First-principles data

| Compound | Symmetry | System | Method | Remark | Result |
|---|---|---|---|---|---|
| MoOsZn4 | F-43m, no. 216 | (111) face, slab: large | RPBE | - | RPBE adsorption energy of S -1.86 eV |
| Li2Tl2SnTe4 | Fmm2, no. 42 | - | a fit to the RPA's screening (on r2SCAN's bands) | - | inverse screening radius 1.13 Å⁻¹ |
| Ag2InBS4 | I-4 | - | hybrid DFT (HSE06) | - | cell volume per atom 20.3 Å3/atom |
| LaAsO3 | P21/c | - | r2SCAN+rVV10 | - | m_e* 2.06 m_e |
| chalcopyrite BeGeAs2 | - | - | hybrid DFT (HSE06) | - | calculated electronic band gap 1.28 eV |
| Cu2GeTe2Se | Imm2 | (101) surface | r2SCAN+rVV10 | - | surface energy σ 0.45 J m-2 |
| Sc3Si5 | P-62m, no. 189 | isolated Cu solute atom | DFT (PBEsol) | - | enthalpy of solution of Cu -0.21 eV; enthalpy of solution of Cu at saturation 0.28 eV; change in supercell volume due to one Cu atom 2.2 Å3 |
| SnIrSe | P21/c, no. 14 | - | r2SCANh | - | calculated smallest direct gap 1.47 eV; calculated E_g^SOC 0.99 eV; theoretical density 10.72 g/cm^3; energy relative to competing phases 2 meV/atom |
| Ba3PdBi2 | Pnma, no. 62 | (100) face | r2SCAN+rVV10 | may be polar | surface energy σ 0.67 J m-2 |
| MgZr4C3 | R-3m, no. 166 | - | DFT (r2SCAN) | - | cell volume per atom 16.0 Å3/atom |
| Zn2GeSiN4 | P21, no. 4 | - | r2SCAN+U, scaled to measurement | - | E_em(Mn²⁺) from r²SCAN+U 2.16 eV |
| HgCTe | Pmma, no. 51 | - | r2SCAN+rVV10 | - | heat of formation 0.89 eV/atom |
| La6InSi2 | Immm, no. 71 | - | DFT (r2SCAN) | the magnetic order is undecided | net magnetic moment μ 0.08 μB per atom |
| CaAg2O4 | I41/a, no. 88 | - | hybrid DFT (HSE06) | - | heat of formation -0.82 eV/atom |
| MgZnTeSe | R3m, no. 160 | - | DFT (r2SCAN) | - | ion-clamped dielectric constant (r²SCAN) 5.83 |
| CuZn3InS5 | C2221, no. 20 | (501) face | DFT (r2SCAN) | - | surface energy σ 0.61 J m-2 |
| Zr4Os2N | Fd-3m, no. 227 | - | RPBE | −2.62 eV and −2.88 eV on other faces | RPBE adsorption energy of O -2.546 eV |
| Cd2SeS | Pna21 | - | a search for surface states (r2SCAN+rVV10) | may differ on a face or cut of like energy | calculated combined extension of occupied and unoccupied surface states into the gap 0.00 eV; calculated in-gap extent of occupied surface states above the bulk VBM 0.00 eV; calculated extent of unoccupied surface states into the band gap 0.00 eV |
| Nb4N5 | I4/m, no. 87 | Al interstitial | DFT (r2SCAN) | sensitive to the k-mesh | interstitial aluminum binding energy 0.71 eV; insertion voltage for a single Al atom 0.24 V |
| LiTl7S8O24F8 | Cm, no. 8 | - | hybrid DFT (HSE06) | - | heat of formation -1.55 eV/atom |
| Sc6Se2S3 | C2/m, no. 12 | - | DFT (PBEsol) | - | shear modulus G 43 GPa; Young modulus 112 GPa |
| ScRu2Sb | Fm-3m, no. 225 | (331) face | DFT (r2SCAN) | - | surface energy σ 2.07 J m-2 |
| Ac3CoO6 | Cmc21 | (110) surface | DFT (r2SCAN) | about 0.7 eV more on a face of like energy | CBM depth below vacuum (semi-local functional) 2.27 eV; IE (semilocal DFT) 3.15 eV |
| HfTa2Se6 | C2/m | - | r2SCAN+D4 | - | cell volume per atom 23.4 Å3/atom |